Computed values

Calculations on AlB2-type MnB2 (P6/mmm) (+1.12% shear strain between [0001] and [11-20]) with OFR2 yield a magnetic moment of 0.00 μB per atom. When unstrained MnB2 (AlB2 type, P6/mmm) is measured, the saturation moment per atom is 0.0833 μB (bulk magnetic measurements). Calculations on F$_6$MoSr (P312) with r2SCAN meta-GGA yield a magnetic moment of 0.25 μB per atom.